DFT results

LC-ωPBE-D3(BJ)/SMD//B3LYP-D4 with no outer waters and a literature proton hydration energy gives the reaction [Sr(C6H5O2)(H2O)7]⁺ ⇌ [Sr(C6H4O2)(H2O)6] + H2O + H⁺ in aqueous solution (ligand, in any protonation state: catecholate) (remark: the same calculation in ωB97M-V/SMD missed its lab check; the method's mean absolute error on like measurements is 4.1 log units) a negative base-10 logarithm of the acid dissociation constant at 25 °C of 12.7.
r2SCAN+rVV10 predicts that the removal of one surface atom as Mo(g) on initially bare Mo(211), after adsorbing 8.3 Br per nm² (0.97 nm² cell) (remark: not checked against measurements; an upper bound) has an E_removal (easiest site found, any ligands from the surface) of 6.92 eV.
r2SCAN ΔSCF gives an In atom (with a share of the trapped electrons; neighbours O at 2.12, 2.15, 2.17 and 2.21 Å; nearest metal In at 2.91 Å; 3.73 Å from the defect) at an O vacancy holding one H (charge -1; as H on metal; the missing O was bonded to 2 In and 2 Zn; nearest metals Zn at 1.7 Å, Zn at 2.0 Å, In at 2.3 Å, In at 2.4 Å and Ga at 3.5 Å) in In-Ga-Zn oxide (amorphous, 5:1:3 metal atomic ratio) (remark: not checked against measurements; a learned potential made the glass; it may ionize in a larger cell; metals trap two of the electrons, and in HSE06 such forms are almost never as stable as charge +1; without the cell's charged background, about 0.2 eV higher per unit of positive charge) an indium 3d core-level binding energy minus its mean value in the film without defects of -0.35 eV.
rev-vdW-DF2//r2SCAN+rVV10 gives the etch step CF4(g) → CF3 (on 3 W) + F (on 1 W) (CF4 breaking its C-F bond) on bare WC(0001) with W as the outermost layer (0.88 nm² supercell) (remark: not checked against measurements) an intrinsic activation energy (relative to the adsorbed reactant) of 1.23 eV, an energy of the transition state relative to the isolated reactants of 1.09 eV, an E_a,rev of 2.41 eV and an overall barrier (largest rise from any state to a later one) of 1.23 eV.
rev-vdW-DF2 gives N2H4(ads) on Rh(111) with an initial EtCp coverage of 1.9 per nm² (supercell area of 1.57 nm²) (remark: this method missed its lab check on clean surfaces; the clean surface's cell may differ in width) a shift in adsorption energy vs. the clean surface (positive if weaker) of 0.45 eV.
ωB97X-D3(BJ) predicts that the gas-phase formation of WClF4 and HCl from WCl2F3 and HF by protonolysis has an entropy of activation at 298 K and 1 bar (doublet pathway, from separated reactants) of -153.2 J/(mol K) and a zero-point vibrational energy contribution to the enthalpy of activation from separated reactants along the doublet path of -3.2 kJ/mol.
r2SCAN meta-GGA gives a complex of a Hf-site vacancy and Si on the Hf site in HZO (HfZrO4) (space group Pc, monoclinic) (polar orthorhombic phase, Hf and Zr in alternate (001) planes, charge -4, C1 symmetry, local vibrational mode: the highest of 3, mainly a stretch of O-Si) (remark: its lab check passed, but had no case like this) a harmonic frequency of 1045 cm^-1, an ω_harm (defect ²⁸Si → ³⁰Si) of 1032 cm^-1 and a harmonic frequency ω with an O atom 1.58 Å away from the defect's Si labeled as ¹⁸O instead of ¹⁶O of 1012 cm^-1.
HSE06 hybrid DFT gives a Si atom (bonded to 1 O at 1.68 Å and 3 Si at 2.39 to 2.49 Å; 1.3 Å from the defect's centre; 0.3 Å into the Si from the Si/SiO2 interface at the channel's upper face) at an O vacancy (charge 0; 0.1 Å into the amorphous SiO2 from the Si/SiO2 interface at the channel's upper face) in a stack of ZrO2-on-SiO2 dielectric stack on the (001) surface of silicon (remark: one small model of the interface) a Si IAO charge (ground state) of 0.56 e.
ωB97M-V/SMD//B3LYP-D4 gives the second intermediate in the aqueous cleavage of the Si-O bond of Si(NH2)2(OH)-OSiH3 (a cluster model of silicon oxynitride) by HO2⁻ (keeping its O-O bond) (3 further explicit waters, etchant at 1 mol/L, associative path; at this point: adduct) a Wiberg bond order (WBO) of the silicon–oxygen bond to the leaving group of 0.57, an IAO charge on the central Si atom of 1.80 e and an IAO charge q(O) of the leaving atom of -1.04 e.
r2SCAN meta-GGA gives an O atom (bonded to 1 Ga and 3 Zn; 3.09 Å from the defect) (the lower in shift of 2 such) at an O vacancy (charge 0; the missing O was bonded to 1 Ga and 3 Zn; nearest metals Zn at 1.4 Å, Ga at 1.6 Å, Zn at 2.4 Å, Zn at 2.6 Å and Zn at 3.3 Å) in In-Ga-Zn oxide (amorphous, 1:3:6 metal atomic ratio) (remark: not checked against measurements; a learned potential made the glass; includes a lasting rearrangement of the glass; with the core hole its sign may differ) an O 1s binding energy shift in the initial-state approximation, relative to the O mean in the pristine film of -0.26 eV and an initial-state chemical shift of the O 1s XPS binding energy from the same atom's defect-free value of -0.33 eV.
r2SCAN meta-GGA gives an O atom (bonded to 3 Ga at 1.83 to 2.00 Å) in amorphous form of Ga2O3 (defect-free quenched configuration #8) (remark: such values missed their lab check; a learned potential made the glass) a ¹⁷O quadrupole coupling C_Q (eQV_zz/h) of 5.47 MHz and an EFG tensor asymmetry of 0.54.
harmonic transition-state theory on r2SCAN+rVV10//rev-vdW-DF2 predicts that H2O2* dissociation to 2 OH* on the Ir(111) surface covered with 7.8 CO per nm² (supercell area of 1.03 nm²) (remark: the same calculation in rev-vdW-DF2 missed its lab check on clean surfaces' barriers; the layer rearranges into a higher form than its reference, and a lower one may exist) has a log10 of the forward rate coefficient in s⁻¹ at 200 °C of 12.1, a log10 of the forward rate coefficient in s⁻¹ at 300 °C of 12.2, a log10 of the forward rate coefficient in s⁻¹ at 400 °C of 12.3 and a log10 of the reverse rate constant in s⁻¹ at 300 °C, per site at unit coverages of -8.1.
r2SCAN meta-GGA predicts that W at an interstitial site in alpha-alumina (space group R-3c, rhombohedral) (net magnetization 1 μB (q = +3), 2 μB (q = +2), metastable geometry for q = +3) (remark: one charge is never the lowest (negative U); the same atoms are lower as another defect; from an extrapolated curve; such barriers missed their lab check, and real ones can be far lower) has a classical activation energy for hole capture at charge +2, from the CC diagram of 0.39 eV.
rev-vdW-DF2 predicts that the reaction WO2Cl2(g) + H2O(g) → W(s) + 3/2 O2(g) + 2 HCl(g) (remark: this method missed its lab check, putting depositions too far uphill) has a reaction energy (electronic) of 8.06 eV, a Gibbs reaction energy at 200 °C, all gases at 1 bar each of 6.97 eV, a Gibbs reaction energy at 300 °C, all gases at 1 bar each of 6.79 eV and a Gibbs reaction energy at 400 °C, all gases at 1 bar each of 6.60 eV.
r2SCAN meta-GGA gives PdSi (space group Pnma) (MnP-type structure, axes b < a < c, in shear on (101) along [010], other stresses relaxed) a frequency of the softest zone-centre optical mode under 14% shear strain (negative values denote imaginary modes) of 1.68 THz.
HSE06 on r2SCAN geometries predicts that an O atom (neighbours Ga at 1.88 Å (which has 4 O), Ga at 2.01 Å (4 O), Zn at 2.07 Å (4 O), In at 2.24 Å (5 O); 2.52 Å from the defect) at an O vacancy (charge +2; the missing O was bonded to 2 Ga and 1 Zn; nearest metals Ga at 1.8 Å, Zn at 1.9 Å, Ga at 2.7 Å, Ga at 2.7 Å and Ga at 3.4 Å) in In-Ga-Zn oxide (amorphous, 2:1:1 metal atomic ratio) (remark: such values missed their lab check; a learned potential made the glass) has a ¹⁷O quadrupole coupling C_Q (eQV_zz/h) of 3.41 MHz and an EFG tensor asymmetry of 0.58.
HSE06 hybrid DFT predicts that Al on Si's site next to Be on Si's site in 4H-SiC (space group P63mc) (in its lowest form at each charge) (remark: the spin is unsure; not checked against measurements) has a lowest diagonal component of the elastic dipole tensor in its principal axes, for charge state -1 and a Fermi level at the valence band edge (positive if it swells the crystal) of -2.0 eV, an intermediate principal value of the force dipole tensor (elastic dipole, positive for dilation of the crystal) in the -1 charge state, E_F at the valence band top of 4.0 eV and a largest principal elastic dipole component, q = -1, Fermi level referenced to and set at the VBM (positive sign for lattice dilation) of 12.0 eV.
r2SCAN molecular dynamics predicts that the Si knock-on in cubic SiGe (space group F-43m, cubic) (primary knock-on atom with 4 bonds to Ge, given 29.7 eV of kinetic energy along [-1 0.15 0.55], 46° from head-on with a bonded neighbor, aimed 1.1 Å wide of the Ge atom 4.5 Å ahead, one 144-atom simulation at 0 K) has a PKA displacement at t = 37.41 fs of 3.34 angstrom, a PKA displacement at t = 56.52 fs of 3.35 angstrom, a PKA displacement at t = 82.46 fs of 3.16 angstrom, a PKA displacement at t = 125.42 fs of 2.48 angstrom, a PKA displacement at t = 185.04 fs of 2.33 angstrom and a PKA displacement at t = 279.22 fs of 2.03 angstrom.
a collision-limit estimate on r2SCAN-D4//PBE0-D3(BJ) predicts that the gas-phase reaction Ti(OMe)4 → Ti(OMe)3 + OMe (remark: not checked against measurements) has a maximum possible log10 k∞ at 200 °C, k∞ in s⁻¹ of -23.7, a maximum possible log10 k∞ at 300 °C, k∞ in s⁻¹ of -16.1 and a maximum possible log10 k∞ at 400 °C, k∞ in s⁻¹ of -10.8.
PBEsol on r2SCAN+rVV10 geometries gives the 6-cation-layer free-standing (0001) slab of hexagonal wurtzite AlN (P63mc) (2×2 cell, with 1 × (Cl⁻ added on the positive face and H⁺ added on the negative face) per 33 Å² cell, faces named by its polarization as cut) (remark: not checked against measurements; the film left that phase as it relaxed, and what it became depends on the search) a surface excess energy per unit area relative to the parent crystal and gaseous HCl at 0 K, averaged over both sides of 1.613 J/m² and a formation energy from bulk wurtzite (P63mc) and free HCl molecules at 0 K of 279.6 meV per cation.
HSE06 ΔSCF on r2SCAN geometries gives an In atom (with a share of the trapped electrons; neighbours O at 2.11, 2.14, 2.16 and 2.24 Å; nearest metal In at 2.75 Å; 4.32 Å from the defect) at interstitial H (charge -1; as a hydroxyl; nearest metals Ga at 2.5 Å, In at 2.7 Å, Ga at 2.9 Å, In at 2.9 Å and Ga at 3.1 Å) in In-Ga-Zn oxide (amorphous, 2:3:1 metal atomic ratio) (remark: not checked against measurements; a learned potential made the glass; metals trap two of the electrons, and in HSE06 such forms are almost never as stable as charge +1; without the cell's charged background, about 0.2 eV higher per unit of positive charge) an indium 3d core-level binding energy minus its mean value in the film without defects of -0.36 eV.
r2SCAN + one-dimensional multiphonon theory with HSE06 coupling predicts that a complex of substitutional Pt and substitutional In in diamond cubic silicon (total magnetization (μB): 0 for q = +1, 1 for q = 0) (remark: such values missed their lab check badly, and real capture can be far faster) has a direct multiphonon hole capture cross-section at 300 K, charge state 0 of 1.2e-15 cm².
TASK on r2SCAN geometries predicts that GaAlAs2 in the P-4m2 structure with 1.56% substitution of As by C (3.4×10²⁰ cm⁻³) (ordered alloy supercell, periodic charge-neutral doping, pristine r2SCAN lattice constants, SOC not included) (remark: not checked against measurements) has a Γ-valley energy relative to the conduction band minimum in the undoped host of 0.161 eV, a Γ-valley energy relative to the conduction band edge (doped minus undoped) of -0.037 eV, an energy of the conduction valley at 0.94 of the way from Γ to M relative to the band edge in the undoped host of 0.354 eV and a change on doping of the conduction-band valley energy at 0.94 from Γ to M relative to E_C of 0.012 eV.
r2SCAN molecular dynamics predicts that the recoil ejection of CuH from the surface of H-modified Cu(111) (1.5 H nm⁻² added to the bare surface) (4.856 eV outward recoil normal to the surface applied to all of CuH including shared ligands, one trajectory, 9 Cu-Cu and 2 H-Cu bonds to the surface, Cu 0.96 Å below the highest atom, A = 0.66 nm², T = 0 K) has a normal kinetic energy of CuH at 145.28 fs of 0.49 eV and a normal kinetic energy of CuH at 192.39 fs of 0.33 eV.